r2SCAN+rVV10 gives Cd3 Mn2 Te5 (I-4m2) (at a temperature of 300 K) a 100 × F_cubic/F_harmonic at classical thermal displacements of 24, a 100 × τ_4ph⁻¹/τ_total⁻¹ for heat-carrying modes of 32 and a percentage contribution of tunneling to thermal conductivity of 3.
r2SCAN gives rhombohedral SmOF (at a temperature of 300 K) a 100 × F_cubic/F_harmonic at classical thermal displacements of 16, a 100 × τ_4ph⁻¹/τ_total⁻¹ for heat-carrying modes of 5 and a percentage contribution of tunneling to thermal conductivity of 3.
r2SCAN+rVV10 predicts that Ba3 S6 Sc1 Y1 (R-3c) (at a temperature of 600 K) has a 100 × F_cubic/F_harmonic at classical thermal displacements of 23, a 100 × τ_4ph⁻¹/τ_total⁻¹ for heat-carrying modes of 10 and a percentage contribution of tunneling to thermal conductivity of 22.
r2SCAN gives ZnWN2 (P63/mmc) (at 600 K) a 100 × F_cubic/F_harmonic at classical thermal displacements of 16, a 100 × τ_4ph⁻¹/τ_total⁻¹ for heat-carrying modes of 31 and a percentage contribution of tunneling to thermal conductivity of 4.
r2SCAN gives CaZn2(PO4)2 (P-1) (at 600 K) a 100 × F_cubic/F_harmonic at classical thermal displacements of 20, a 100 × τ_4ph⁻¹/τ_total⁻¹ for heat-carrying modes of 31 and a percentage contribution of tunneling to thermal conductivity of 43.
r2SCAN+U predicts that Mg7 Ni1 O8 (P4/mmm) (at a temperature of 600 K) has a 100 × F_cubic/F_harmonic at classical thermal displacements of 19 and a 100 × τ_4ph⁻¹/τ_total⁻¹ for heat-carrying modes of 11.
r2SCAN predicts that Sr3SF3 (R-3) (at 300 K) has a 100 × F_cubic/F_harmonic at classical thermal displacements of 21, a 100 × τ_4ph⁻¹/τ_total⁻¹ for heat-carrying modes of 5 and a percentage contribution of tunneling to thermal conductivity of 7.
r2SCAN gives Mg1 O6 Pt3 (Cmmm) (at a temperature of 600 K) a 100 × F_cubic/F_harmonic at classical thermal displacements of 17, a 100 × τ_4ph⁻¹/τ_total⁻¹ for heat-carrying modes of 12 and a percentage contribution of tunneling to thermal conductivity of 2.
r2SCAN+U predicts that Mn2 O6 Sn1 Zn1 (R3) (at a temperature of 600 K) has a 100 × F_cubic/F_harmonic at classical thermal displacements of 22, a 100 × τ_4ph⁻¹/τ_total⁻¹ for heat-carrying modes of 17 and a percentage contribution of tunneling to thermal conductivity of 17.
r2SCAN+rVV10 predicts that Sc3In3HfSe8 (R-3m) (at 300 K) has a 100 × F_cubic/F_harmonic at classical thermal displacements of 20, a 100 × τ_4ph⁻¹/τ_total⁻¹ for heat-carrying modes of 23 and a percentage contribution of tunneling to thermal conductivity of 23.
r2SCAN predicts that As1 Cs2 Na1 O4 (P2_1/m) (at a temperature of 300 K) has a 100 × F_cubic/F_harmonic at classical thermal displacements of 19, a 100 × τ_4ph⁻¹/τ_total⁻¹ for heat-carrying modes of 22 and a percentage contribution of tunneling to thermal conductivity of 22.
r2SCAN gives MgPdF6 (P-31c) (at 600 K) a 100 × F_cubic/F_harmonic at classical thermal displacements of 23, a 100 × τ_4ph⁻¹/τ_total⁻¹ for heat-carrying modes of 13 and a percentage contribution of tunneling to thermal conductivity of 15.